Simulation summary

crystal & symmetry & system & method & remark & result \\
\hline
triclinic AgTlSnClF5 & P1 & - & optB88-vdW & doubtful & hole conductivity effective mass (directional harmonic mean) 7.034 mₑ \\
tetragonal K2NaLiSe2 & P-4m2 & - & PBEsol & - & lowest zone-centre optic mode frequency (negative when imaginary) 71.95 cm-1; directionally averaged lattice thermal conductivity κL at 300 K 1.229 W m-1 K-1; κ_lat ⊥ c at 300 K 1.290 W m-1 K-1; lattice contribution to the c-axis thermal conductivity at 300 K 1.106 W m-1 K-1; lattice thermal conductivity (κxx + κyy + κzz)/3 at 300 K with one isotope per element 1.238 W m-1 K-1 \\
ScRh2NiB & P4/mmm & - & HSE06 & - & average volume per atom 13 Å³ per atom \\
triclinic GaPS2TeSe & P1 & - & SCAN+rVV10 & - & conduction-band effective mass 0.72 mₑ \\
monoclinic HfZrTiN3 & C2 & - & r²SCAN+rVV10 & - & density of electronic states g(E) within roughly 0.4 eV on either side of the Fermi level 0.385 states/eV per atom \\
Na2BaSrSb2 & P-4m2 & - & HISS & - & computed band gap Eg 2.0 eV \\
tetragonal K2TeO4 & I4/mmm & - & PBEsol & - & bulk modulus 71 GPa \\
monoclinic ScNbSe4 & C2/m & - & MS-PBEl & doubtful: it includes the strain energy of another functional's geometry & ΔEf -0.9 eV/atom \\
trigonal TaSi5C6 & P3m1 & - & HSE06 & - & computed band gap Eg 0.0 eV \\
orthorhombic ZrGeO4 & Cmmm & - & N12 & - & ΔEf -2.5 eV/atom \\
Zn6Ag2B & Fm-3m & - & optB86b-vdW & - & ΔEf 0.2 eV/atom \\
hexagonal LaScNi4In2 & P-6m2 & - & PBEsol & - & bulk modulus 98 GPa \\
tetragonal Cu4ZrS4 & I-42m & biaxial ε∥ = +1.6%, (110) plane & r2SCAN & - & lattice constant a 5.557 Å; c lattice constant 10.91 Å; D_calc 4.669 g/cc; mean distance to the closest neighbouring atom 2.344 Å; minimum first-shell distance around Zr 2.405 Å; distance from Zr to its farthest first-shell neighbor 2.421 Å \\
tetragonal Al2SiSe & I-42d & - & DD-r²SCANH & - & computed lowest direct band-gap energy E_dir 2.157 eV \\
In2Al2SbAs3 & P-4m2 & +0.75% uniaxial strain along [001] & r²SCAN+SOC & - & average volume per atom 27 Å³ per atom \\
tetragonal Sc3CoPd2 & P4/mmm & - & SevenNet-0 (machine-learned potential) & - & average volume per atom 17 Å³ per atom \\
tetragonal Na2ZnSnTe4 & I-4 & - & GAM & - & hole conductivity effective mass (directional harmonic mean) 0.415 mₑ \\
triclinic Mg3CdHg2Se2Te4 & P1 & - & LDA & doubtful & hole conductivity effective mass (directional harmonic mean) 0.208 mₑ \\
tetragonal Al2CO & P-4m2 & - & MACE-MPA-0 (machine-learned potential) & - & lowest zone-centre optic mode frequency (negative when imaginary) 282.0 cm-1 \\
monoclinic ordered Sn0.4Ge0.6 & C2/m & - & r2SCAN & - & ΔEf 0.0 eV/atom \\
tetragonal BaSrLaCa3 & I4/mmm & - & r²SCAN+SOC & - & ΔEf 0.1 eV/atom \\
tetragonal Y4AgCd & P4/mmm & cell parameters taken from Y4AgIn & PBEsol & - & c-axis resistivity scaling figure of merit (ρ0λ) 35.83 10⁻¹⁶ Ω m² \\
monoclinic Sr2Sb2O2S3 & C2/m & biaxial ε∥ = -1.2%, (001) plane & PBEsol & doubtful & ε∞ (isotropic average) 9.195; long-wavelength refractive index n∞ averaged over polarisation directions 3.032 \\
orthorhombic AgCuAlIn3 & I212121 & - & r2SCAN & - & density of electronic states g(E) within roughly 0.4 eV on either side of the Fermi level 0.320 states/eV per atom; maximum phonon frequency at Γ (simulation cell) 219.0 cm-1; mixing energy relative to AgCuIn4 and AgCuAl4 in the P4/mmm structure 41.06 meV/atom \\
tetragonal Zr2PdSb3 & P-4m2 & - & vdW-DF3-opt2 & - & average volume per atom 22 Å³ per atom \\
A15 Ta3Pt & - & - & LDA & - & lowest zone-centre optic mode frequency (negative when imaginary) 63.76 cm-1 \\
PbSi3Ge4 & R3m & -2.25% biaxial strain in the (0001) plane & r2SCAN & - & lowest zone-centre optic mode frequency (negative when imaginary) 32.68 cm-1 \\
monoclinic Ag3Au3Zn4 & C2/m & - & HSE06 & - & computed band gap Eg 0.0 eV \\
orthorhombic Mg3MnFe2Pt6 & Cmmm & - & r²SCAN+rVV10 & not the ground state & average volume per atom 15 Å³ per atom \\
orthorhombic TaMoAu2 & Cmmm & - & PBEsol & - & density of electronic states g(E) within roughly 0.2 eV on either side of the Fermi level 0.885 states/eV per atom; Fermi-surface average of vF 4.161 10⁵ m/s; polycrystalline shear modulus in the Voigt-Reuss-Hill approximation 79.09 GPa; Young's modulus (Voigt–Reuss–Hill average) 212.7 GPa; ħω_p (directional average) 5.966 eV; orientationally averaged ρλ figure of merit 7.528 10⁻¹⁶ Ω m² \\
orthorhombic NbNi2 & Fmmm & - & PBEsol+DMFT & - & computed band gap Eg 0.0 eV \\
rhombohedral ordered Cs2S0.5Te0.5 & R-3m & - & r2SCAN & - & ΔEf -1.2 eV/atom \\